Calculated properties

| crystal | space group | system | method | result | observed |
|---|---|---|---|---|---|
| pyrite-type RhTe2 | - | - | DFT-r2SCAN | unit-cell edge length a 6.500 Å; mass per unit volume 8.660 g/cm³; nearest-neighbor distance averaged over all atoms 2.684 Å; shortest interatomic contact 2.684 Å | a = 6.441 Å (C2, low temperature form), density 8.89 g/cm³ (pyrite, polycrystal, X-ray density from lattice parameter) |
| hexagonal Ag-Li-Ga compound Ag3Li3Ga2 | P-6m2, hexagonal | indium incorporated on the silver sublattice (In_{Ag}), substitution level 1/9 | MACE-MPA-0 (machine-learned potential) | ΔE_sub 0.02 eV | - |